compound	case	theory	Y 5s component of the MO hosting the attached electron after geometry relaxation of the anion [%]	Y 4d component of the MO hosting the attached electron after geometry relaxation of the anion [%]	proportion of the additional electron's orbital in the relaxed negative ion not described by the free atoms' occupied shells [%]	rms radius of the added electron's orbital at the anion equilibrium geometry [Å]
gaseous YCl2(SMe)	name: dichloro(methanethiolato)yttrium	ωB97M-V//ωB97X-D3(BJ)	40	35	22	2.2
gaseous YCl2(NEtMe)	name: dichloro(ethylmethylamido)yttrium	ωB97M-V//ωB97X-D3(BJ)	43	31	23	2.3